Computed values

Calculations on the reaction Si2H6(g) → SiH3* + SiH3* (dissociative adsorption; SiH3 goes to the In atom and SiH3 to the P atom) at two top atoms that face each other across a trough (bare In and bare P) on bare (110) face of InP (in-plane supercell area of 1.47 nm²) with r2SCAN+rVV10 yield a TS bond length of the new Si-In bond of 2.93 angstrom, a TS bond length of the new Si-P bond of 2.56 angstrom and a Si-Si distance at the transition state (a bond that the reaction breaks) of 2.59 Å.